Calculated properties

| Formula | Symmetry | System | Theory | Remark | Enthalpy of formation [eV atom⁻¹] |
|---|---|---|---|---|---|
| NiGeO₂ | No. 1 | - | r²SCAN | - | -1.04 |
| CaTaO₃ | No. 140 | - | r²SCAN | - | -3.08 |
| In₂Ga₂PAs₃ | No. 9 | ordered P1 structure with 58% unlike-atom pairs | HSE06 | - | -0.39 |
| CuCa₂GaTe₄ | No. 121 | - | MACE-MPA-0 (machine-learned potential) | - | -0.77 |
| Y₂InGa₂P₅ | No. 107 | - | OFR2 | - | -0.65 |
| Ag₂Se₃ | No. 71 | - | r²SCAN | - | 0.09 |
| Ba₂SrZr₂HfO₉ | No. 164 | - | SCAN | doubtful: it includes the strain energy of another functional's geometry | -3.70 |
| Al₅PtNi₂ | No. 139 | - | HSE06 | - | -0.65 |
| RbCaSbI6 | P312 | - | r²SCAN | - | -1.33 |
| ZnAl₄Sb₄S | No. 160 | - | SevenNet-0 (machine-learned potential) | - | -0.29 |
| FeCo2NiPd | P-1 | P-1 order with 60% unlike pairs | PBEsol | - | 0.05 |
| KNaCu₂S₂ | No. 58 | - | PET-OMat-S (machine-learned potential) | - | -0.67 |
| Mo2TiSi2C5 | P3m1 | - | HSE06 | doubtful: it includes the strain energy of another functional's geometry | 0.23 |
| Rb₃Na₆SbAs₂O₁₂ | No. 23 | - | SevenNet-0 (machine-learned potential) | - | -1.70 |
| CeFeC₂ | No. 9 | - | LDA | - | -0.33 |
| Co₂Ni₃Si₁₀ | No. 71 | - | revTPSS | doubtful: it includes the strain energy of another functional's geometry | -0.51 |
| Zr₆TiV₃Ag₂ | No. 65 | - | r²SCAN | doubtful | -0.02 |
| Cd₆TeS₅ | No. 157 | - | PET-OMat-S+D3(BJ) (machine-learned potential) | - | -0.62 |
| FeGaZn | Pmmm | - | MACE-MPA-0 (machine-learned potential) | - | -0.08 |
| AlNbC₂ | No. 123 | - | LDA | - | -0.09 |
| In₂O | No. 164 | - | BLYP | doubtful: it relaxed to a cell whose proportions differ from the given one's by over 8% | -0.79 |
| HfPtGe | No. 186 | - | PET-MAD-S 1.6 (machine-learned potential) | - | -0.98 |
| Sc₃VIr₄ | No. 166 | - | LDA | doubtful: it includes the strain energy of another functional's geometry | -0.78 |
| Ba₂AlGeP | No. 11 | - | r²SCAN | - | -0.86 |
| BaZn2Si | Cmcm | - | PBEsol | - | -0.24 |
| CsNa2TaSe3O | Cm | - | PBEsol | - | -1.34 |
| SrCaPb₂Te₄ | No. 74 | ordered Imma structure with 46% unlike-atom pairs | PET-OMat-S (machine-learned potential) | - | -1.04 |
| In₃AlNAs₃ | No. 156 | - | PBEsol | - | -0.05 |
| FeAlGe | No. 107 | - | HSE06 | doubtful: it includes the strain energy of another functional's geometry | 0.09 |
| K₅PtAuO₂ | No. 123 | - | PBEsol | - | -0.72 |
| TaRu5Al4 | P4/mmm | - | TM | doubtful: it includes the strain energy of another functional's geometry | -0.65 |
| Fe5Ni7 | C2/m | - | r²SCAN | doubtful: it includes the strain energy of another functional's geometry | -0.06 |